{"compound": "MgPd3", "space_group": "Fm-3m, No. 225", "method": "r2SCAN", "electrons per atom (filled shells, Pd 4d)": 9.5, "band centre from the Fermi level (filled shells, Pd 4d) [eV]": -2.40}
{"compound": "Sr2PdCuSb2", "space_group": "P-6m2", "method": "r²SCAN+rVV10", "permittivity at 633 nm (ε1)": 8.1, "permittivity at 633 nm (ε2)": 12}
{"compound": "Cs2Li2ThTe4", "space_group": "C2/m, No. 12", "method": "r2SCAN", "r2SCAN gap without the coupling [eV]": 1.83}
{"compound": "ScFe2BC", "space_group": "Cmcm, No. 63", "method": "r2SCAN", "elastic constant (C11) [GPa]": 280, "elastic constant (C12) [GPa]": 120, "elastic constant (C13) [GPa]": 136, "elastic constant (C22) [GPa]": 334, "elastic constant (C23) [GPa]": 89.0, "elastic constant (C33) [GPa]": 364}